amorphous InGaZnO₄ generated with a cooling rate of 270 K/ps, In atom (with a share of the trapped electrons; neighbours O at 2.12, 2.23, 2.38 and 2.51 Å; nearest metal Zn at 2.80 Å; 2.46 Å from the defect) at interstitial H (charge -1; as a hydroxyl; nearest metals Ga at 2.4 Å, In at 2.5 Å, Zn at 2.6 Å, In at 2.7 Å and Zn at 2.7 Å) | r²SCAN ΔSCF (remark: not checked against measurements; a learned potential made the glass; it may ionize in a larger cell; metals trap two of the electrons, and in HSE06 such forms are almost never as stable as charge +1; includes a lasting rearrangement of the glass; without the cell's charged background, about 0.2 eV higher per unit of positive charge) | E_B(In 3d) − ⟨E_B(In 3d, defect-free film)⟩ -0.63 eV
amorphous In-Ga-Zn-O (In:Ga:Zn = 10:1:1), In atom (neighbours O at 2.09, 2.11, 2.19 and 2.24 Å; H at 1.85 Å; nearest metal In at 3.25 Å; 1.85 Å from the defect) at an O vacancy holding one H (charge +1; as H on metal; the missing O was bonded to 4 In; nearest metals In at 2.2 Å, In at 2.2 Å, In at 2.5 Å, In at 3.1 Å and Zn at 3.4 Å) | r²SCAN ΔSCF (remark: not checked against measurements; a learned potential made the glass; without the cell's charged background, about 0.2 eV higher per unit of positive charge) | E_B(In 3d) − ⟨E_B(In 3d, defect-free film)⟩ 0.21 eV
amorphous In-Ga-Zn-O (In:Ga:Zn = 3:1:1), In atom (with a share of the trapped electrons; neighbours O at 2.16, 2.20, 2.25 and 2.27 Å; nearest metal In at 2.78 Å; 1.99 Å from the defect) at an O vacancy holding one H (charge -1; as H on metal; the missing O was bonded to 3 In; nearest metals In at 1.8 Å, In at 2.0 Å, In at 2.5 Å, Zn at 2.6 Å and In at 3.6 Å) | r²SCAN ΔSCF (remark: not checked against measurements; a learned potential made the glass; metals trap two of the electrons, and in HSE06 such forms are almost never as stable as charge +1; without the cell's charged background, about 0.2 eV higher per unit of positive charge) | E_B(In 3d) − ⟨E_B(In 3d, defect-free film)⟩ -0.31 eV
amorphous In-Ga-Zn-O (In:Ga:Zn = 1:2:1), metal with a share of the trapped electrons at an O vacancy (charge 0) | LAK ΔSCF on r²SCAN geometries (remark: not checked against measurements; a learned potential made the glass; some sites include a lasting rearrangement of the glass) | ΔBE(In 3d) relative to the In mean in the defect-free film (max of 11 In sites) 0.14 eV | 1σ spread of the In 3d core-level binding-energy shift over 11 sites where that atom is In 0.34 eV | average In 3d binding energy shift of the 7 In atoms coordinated by 4 O, with respect to the In average in the defect-free film -0.36 eV | average In 3d binding energy shift of the 3 In atoms coordinated by 5 O, with respect to the In average in the defect-free film -0.48 eV
amorphous In-Ga-Zn-O (In:Ga:Zn = 3:1:2), In atom (with a share of the trapped electrons; neighbours O at 2.12, 2.14, 2.30 and 2.37 Å; nearest metal In at 2.87 Å; 1.69 Å from the defect) at an O vacancy holding one H (charge -1; as H on metal; the missing O was bonded to 2 In and 2 Zn; nearest metals In at 1.3 Å, In at 1.7 Å, In at 2.8 Å, Zn at 3.8 Å and Ga at 3.8 Å) | LAK ΔSCF on r²SCAN geometries (remark: not checked against measurements; a learned potential made the glass; metals trap two of the electrons, and in HSE06 such forms are almost never as stable as charge +1; without the cell's charged background, about 0.2 eV higher per unit of positive charge) | E_B(In 3d) − ⟨E_B(In 3d, defect-free film)⟩ -0.36 eV
amorphous In-Ga-Zn-O (In:Ga:Zn = 1:1:2), In atom (with a share of the trapped electrons; neighbours O at 2.15, 2.16 and 2.24 Å; nearest metal In at 2.87 Å; 3.95 Å from the defect) at interstitial H (charge -1; as a hydroxyl; nearest metals Zn at 2.5 Å, Zn at 2.6 Å, Ga at 2.9 Å, In at 3.4 Å and Ga at 3.5 Å) | HSE06 ΔSCF on r²SCAN geometries (remark: not checked against measurements; a learned potential made the glass; metals trap two of the electrons, and in HSE06 such forms are almost never as stable as charge +1; without the cell's charged background, about 0.2 eV higher per unit of positive charge) | E_B(In 3d) − ⟨E_B(In 3d, defect-free film)⟩ -0.34 eV
amorphous In-Ga-Zn oxide (In:Ga:Zn = 2:1:2), In atom (neighbours O at 2.03, 2.14, 2.15 and 2.63 Å; H at 1.75 Å; nearest metal In at 2.99 Å; 1.75 Å from the defect) at an O vacancy holding one H (charge +1; as H on metal; the missing O was bonded to 2 In and 2 Zn; nearest metals In at 2.1 Å, In at 2.3 Å, Zn at 2.5 Å, Zn at 3.1 Å and In at 3.7 Å) | LAK ΔSCF on r²SCAN geometries (remark: not checked against measurements; a learned potential made the glass; without the cell's charged background, about 0.2 eV higher per unit of positive charge) | E_B(In 3d) − ⟨E_B(In 3d, defect-free film)⟩ -0.01 eV
In-Zn-O in the amorphous phase (In:Zn at. ratio 1:3), In atom (with a share of the trapped electrons; neighbours O at 2.13, 2.25, 2.25 and 2.27 Å; nearest metal Zn at 2.70 Å; 4.24 Å from the defect) at interstitial H (charge -1; as a hydroxyl; nearest metals Zn at 2.2 Å, Zn at 2.3 Å, In at 2.5 Å, In at 2.6 Å and In at 2.6 Å) | HSE06 ΔSCF on r²SCAN geometries (remark: not checked against measurements; a learned potential made the glass; it may ionize in a larger cell; metals trap two of the electrons, and in HSE06 such forms are almost never as stable as charge +1; includes a lasting rearrangement of the glass; without the cell's charged background, about 0.2 eV higher per unit of positive charge) | E_B(In 3d) − ⟨E_B(In 3d, defect-free film)⟩ -0.30 eV
amorphous Al₂O₃/amorphous InGa₃Zn₂O₈ heterostructure, In atom (bonded to 5 O at 2.10 to 2.20 Å; 6.7 Å into the amorphous InGa3Zn2O8 from the interface) in a stack | r²SCAN ΔSCF on HSE06 geometries (remark: atoms' shifts narrowly missed their lab check; one small model of the interface) | In 3d XPS peak shift towards higher binding energy from the average position inside the amorphous InGa₃Zn₂O₈ 0.07 eV
In-Ga-O in the amorphous phase (In:Ga at. ratio 2:1), In atom (neighbours O at 2.09, 2.10, 2.17 and 2.26 Å; H at 1.77 Å; nearest metal In at 3.24 Å; 1.77 Å from the defect) at an O vacancy holding one H (charge +1; as H on metal; the missing O was bonded to 2 In and 1 Ga; nearest metals In at 1.9 Å, In at 2.1 Å, Ga at 2.6 Å, Ga at 3.1 Å and Ga at 3.3 Å) | HSE06 ΔSCF on r²SCAN geometries (remark: not checked against measurements; a learned potential made the glass; without the cell's charged background, about 0.2 eV higher per unit of positive charge) | E_B(In 3d) − ⟨E_B(In 3d, defect-free film)⟩ 0.09 eV
amorphous In-Ga-Zn oxide (In:Ga:Zn = 5:1:6), In atom (with a share of the trapped electrons; neighbours O at 2.10, 2.16 and 2.23 Å; nearest metal Zn at 2.56 Å; 3.57 Å from the defect) at interstitial H (charge -1; as a hydroxyl; nearest metals In at 2.2 Å, Zn at 2.4 Å, Zn at 2.5 Å, In at 2.5 Å and In at 2.9 Å) | r²SCAN ΔSCF (remark: not checked against measurements; a learned potential made the glass; metals trap two of the electrons, and in HSE06 such forms are almost never as stable as charge +1; includes a lasting rearrangement of the glass; without the cell's charged background, about 0.2 eV higher per unit of positive charge) | E_B(In 3d) − ⟨E_B(In 3d, defect-free film)⟩ -0.42 eV
amorphous In-Ga-Zn oxide (In:Ga:Zn = 2:1:1), In atom (neighbours O at 2.06, 2.14, 2.19, 2.28, 2.30 and 2.42 Å; nearest metal Zn at 3.03 Å), defect-free, quenched sample 4 | HSE06 ΔSCF on r²SCAN geometries (remark: not checked against measurements; a learned potential made the glass) | E_B(In 3d) − ⟨E_B(In 3d, defect-free film)⟩ 0.18 eV